1. Ba₄As₂ClI [P2/m], neutral V_Cl defect, 32-atom host supercell: LDA (remark: doubtful: a missing or small moment may come from starting with too little spin, or none) M_tot per cell 0.000 μB, largest on-site spin moment 0.000 μB
2. open-framework Si (Si24) [Cmcm], Ag substituting for Si (site 2 of 3), 1 in 36: TPSSh (remark: doubtful) M_tot per cell 0.500 μB, largest on-site spin moment 0.057 μB
3. MgV3O4F4 [Pm], neutral V vacancy (next to 6 O), 24-atom cell: TPSS M_tot per cell 5 μB, largest on-site spin moment 1.446 μB
4. La₄Ni₃O₈ (La438) [I4/mmm], Sb_Ni defect (site 2 of 2), site fraction 1/6: HSE06 (remark: doubtful) M_tot per cell 2.778 μB, largest on-site spin moment 1.408 μB
5. Ca₄Al₆O₁₃ (tetracalcium trialuminate) [I4̄3m], Ni_Al defect, site fraction 1/12: PBEsol M_tot per cell 3 μB, largest on-site spin moment 1.827 μB
6. CrAgSrSe₃ [P2₁/m], Pt_Ag defect, site fraction 1/4: r2SCAN+rVV10 M_tot per cell 11 μB, largest on-site spin moment 3.083 μB
7. CoY₂S₂Te₂O₁₄ [P1̄], Lu_Y defect, site fraction 1/4: r2SCAN+rVV10 M_tot per cell 6 μB, largest on-site spin moment 2.640 μB
8. AlAuHf [F4̄3m], neutral Hfᵢ defect, 48-atom host supercell: LC-ωPBE (remark: doubtful: the run may have ended in a false, metastable or unconverged electronic or spin state) M_tot per cell 2 μB, largest on-site spin moment 0.056 μB
9. Sn₂Sr₆O [P2₁/c], neutral V_Sr defect (site 2 of 3), 36-atom host supercell: HSEsol (remark: doubtful) M_tot per cell 2 μB
10. rhombohedral lanthanum gallate, K_La defect, site fraction 1/8: PBEsol (remark: doubtful: the moment doesn't fit the electron count, so bands are partly filled on this k-mesh) M_tot per cell 1.34 μB, largest on-site spin moment 0.098 μB
11. ZrV₂MgO₆ [R3], Sn_V defect (site 1 of 2), site fraction 1/8: BLYP M_tot per cell 15 μB, largest on-site spin moment 1.988 μB
12. MgCoCuO4 [Imma], neutral Co vacancy, 28-atom cell: HSE06 M_tot per cell 11 μB
13. MoO3-II [P21/m], Bi substituting for Mo, 25% Bi: r2SCAN+rVV10 M_tot per cell 1 μB
14. Al₃In₂N₅ [I4̄m2], C_N defect (site 3 of 3), site fraction 1/25: HLE17 M_tot per cell 1.006 μB, largest on-site spin moment 0.363 μB
15. zinc metasilicate ilmenite, Mg_Si defect, site fraction 1/14: PBEsol M_tot per cell 2 μB, largest on-site spin moment 0.117 μB
16. tysonite lanthanum trifluoride [P3̄c1], Se_F defect (next to 8 F and 4 La), site fraction 1/18: r2SCAN+rVV10 M_tot per cell 1 μB, largest on-site spin moment 0.604 μB